Computed values

With PET-OMAD-S+D3(BJ) (machine-learned potential), we obtain for cubic ordered Si$_{0.75}$Ge$_{0.25}$C in #215 an energy relative to the composition-weighted average of SiC and GeC in their F$\bar{4}$3m forms of 10.96 meV atom⁻¹.